First-principles data

BLYP run on Ni2GaSb [P-6m2], on the lattice of Ni2SnSb finished: electronic density of states near the Fermi level (within about 0.2 eV) = 0.714 states/eV per atom, average vF = 5.082 10⁵ m/s
r²SCAN run on NiCu2 [P-3m1], +2.25% uniaxial strain along [11-20] finished: electronic density of states near the Fermi level (within about 0.2 eV) = 0.574 states/eV per atom, average vF = 4.939 10⁵ m/s, strain energy = 3.502 meV atom⁻¹, uniaxial normal stress (compression negative) = 4.057 GPa
optB88-vdW run on SnSi2 [Imma], -0.75% biaxial strain in the (001) plane finished: electronic density of states near the Fermi level (within about 0.2 eV) = 0.119 states/eV per atom
SCAN+rVV10 run on Sc2Ir3Ga [R-3m] finished: electronic density of states near the Fermi level (within about 0.2 eV) = 0.641 states/eV per atom
optB86b-vdW run on Nb4Mo3Pt [Pmmm] finished: electronic density of states near the Fermi level (within about 0.2 eV) = 0.741 states/eV per atom
LDA run on ZnGa3Y4 [Imm2] finished: electronic density of states near the Fermi level (within about 0.2 eV) = 0.786 states/eV per atom
optB88-vdW run on Ni2CuGa [P4/mmm], +6.75% shear strain between [110] and [001] finished: electronic density of states near the Fermi level (within about 0.2 eV) = 0.333 states/eV per atom, strain energy = 17.06 meV atom⁻¹, shearing stress (τ) = 6.863 GPa
r²SCAN run on In4PNSb2 [Amm2] finished: electronic density of states near the Fermi level (within about 0.2 eV) = 0.265 states/eV per atom
optB86b-vdW run on Rh5Al3 [Cmmm] finished: electronic density of states near the Fermi level (within about 0.2 eV) = 0.637 states/eV per atom
rMGGAC run on PtCu3 [Pm-3m], +3% uniaxial strain along [110] (remark: doubtful: the run may have ended in a false, metastable or unconverged electronic or spin state) finished: electronic density of states near the Fermi level (within about 0.2 eV) = 0.421 states/eV per atom, average vF = 6.317 10⁵ m/s
LDA run on GdTi2Mn3 [P4/mmm] (remark: not the ground state) finished: electronic density of states near the Fermi level (within about 0.2 eV) = 1.086 states/eV per atom, near-EF spin polarization = -47.53 %, largest local magnetic moment (spin contribution) = 6.912 Bohr magnetons
mBEEF run on Sr2GeAl7 [P-4m2] finished: electronic density of states near the Fermi level (within about 0.2 eV) = 0.227 states/eV per atom
r2SCAN+SOC run on Sr2PdPtSn6 [Amm2] finished: electronic density of states near the Fermi level (within about 0.2 eV) = 0.339 states/eV per atom
PBEsol run on TaGe [Cmcm] finished: electronic density of states near the Fermi level (within about 0.2 eV) = 0.590 states/eV per atom, free-carrier plasma energy averaged over all directions = 4.242 eV, ρ × λ (directional average) = 12.64 10⁻¹⁶ Ω m²
r2SCAN+rVV10 run on Ag2CoSiO4 [I-42m] finished: electronic density of states near the Fermi level (within about 0.2 eV) = 0.095 states/eV per atom, near-EF spin polarization = -87.36 %, largest local magnetic moment (spin contribution) = 2.544 Bohr magnetons
HSE12 run on Ge7C [Amm2], +1.6% biaxial strain in the (001) plane, other dimensions held finished: electronic density of states near the Fermi level (within about 0.2 eV) = 0.047 states/eV per atom, strain energy = 6.194 meV atom⁻¹, average of the two in-plane principal stresses (tension taken as positive) = 3.018 GPa
r2SCAN+rVV10 run on Mo3Cr [Immm], -1% biaxial strain in the (001) plane finished: electronic density of states near the Fermi level (within about 0.2 eV) = 0.605 states/eV per atom, average vF = 6.413 10⁵ m/s
LDA (VWN) run on Co4Zn [I4/m], at 12 GPa finished: electronic density of states near the Fermi level (within about 0.2 eV) = 1.226 states/eV per atom, near-EF spin polarization = -64.73 %, largest local magnetic moment (spin contribution) = 1.441 Bohr magnetons
r2SCAN+rVV10 run on Zr2PdN [R-3m] finished: electronic density of states near the Fermi level (within about 0.2 eV) = 0.683 states/eV per atom, average vF = 3.321 10⁵ m/s
r2SCAN+D3(BJ)-ATM run on CsReCl6 [R-3] finished: electronic density of states near the Fermi level (within about 0.2 eV) = 0.552 states/eV per atom, near-EF spin polarization = 100 %, largest local magnetic moment (spin contribution) = 1.410 Bohr magnetons
AM05 run on TiTaWPt [P4mm] finished: electronic density of states near the Fermi level (within about 0.2 eV) = 0.682 states/eV per atom, average vF = 3.802 10⁵ m/s
r²SCAN run on Ca2Rh2Hg [Immm] finished: electronic density of states near the Fermi level (within about 0.2 eV) = 0.593 states/eV per atom
HSE06 run on ZrRuAl [Cmcm] finished: electronic density of states near the Fermi level (within about 0.2 eV) = 0.403 states/eV per atom
rVV10 run on Y5C [R-3m] finished: electronic density of states near the Fermi level (within about 0.2 eV) = 1.182 states/eV per atom, Hill shear modulus = 23.84 GPa, aggregate Young's modulus Y (VRH) = 61.62 GPa, elastic constant C11 = 101.5 GPa, elastic constant C12 = 37.34 GPa, elastic constant C13 = 18.74 GPa
r2SCAN+rVV10 run on Zr4Mo [I4/m], on the lattice of Ti4Mo finished: electronic density of states near the Fermi level (within about 0.2 eV) = 1.004 states/eV per atom
r²SCAN run on SrAg2O2 [P-3m1] finished: electronic density of states near the Fermi level (within about 0.2 eV) = 0.399 states/eV per atom
AM05 run on W2TaNbC4 [Pmmm] finished: electronic density of states near the Fermi level (within about 0.2 eV) = 0.414 states/eV per atom
r²SCAN run on distrontium cuprate (Sr2CuO3) [Immm], +2% uniaxial strain along [001] finished: electronic density of states near the Fermi level (within about 0.2 eV) = 0.120 states/eV per atom, strain energy = 3.031 meV atom⁻¹, uniaxial normal stress (compression negative) = 3.267 GPa
optB88-vdW run on Ta3MoW4 [P4/mmm] finished: electronic density of states near the Fermi level (within about 0.2 eV) = 0.496 states/eV per atom
HSE06 run on AuMg4 [I4/mmm] (remark: doubtful: it relaxed to a cell whose proportions differ from the given one's by over 8%) finished: electronic density of states near the Fermi level (within about 0.2 eV) = 0.289 states/eV per atom
r²SCAN run on TaGa2Al [I-4m2] finished: electronic density of states near the Fermi level (within about 0.2 eV) = 0.129 states/eV per atom, free-carrier plasma energy averaged over all directions = 2.149 eV, intraband plasma energy for polarisation parallel to the basal plane = 2.275 eV, Drude ħω_p (c-axis component) = 1.871 eV, ρ × λ (directional average) = 56.13 10⁻¹⁶ Ω m², ρλ figure of merit for basal-plane transport = 54.27 10⁻¹⁶ Ω m²
AM05 run on LaPdSi [P-6m2], +2.4% uniaxial strain along [1-100], other dimensions held finished: electronic density of states near the Fermi level (within about 0.2 eV) = 0.822 states/eV per atom, average vF = 3.546 10⁵ m/s, strain energy = 5.684 meV atom⁻¹, uniaxial normal stress (compression negative) = 3.408 GPa